{"formula": "Li₂PbO₃", "case": "(010)-oriented film, about 14 Å thick, with Sn for the outermost Pb", "xc": "PBEsol", "mean distance to the nearest neighbour [Å]": 2.023, "height between the outermost atoms [Å]": 12.47, "distance from a replaced site to the nearest atom of the rest of the film [Å]": 1.917}
{"formula": "Ga₃AlP₃As", "sg": "Pm, no. 6", "case": "neutral P vacancy defect (next to 4 Ga), 32-atom cell, from the pure elements", "xc": "LDA", "remark": "doubtful: it includes the strain energy of another functional's geometry", "defect formation energy [eV]": 3.46}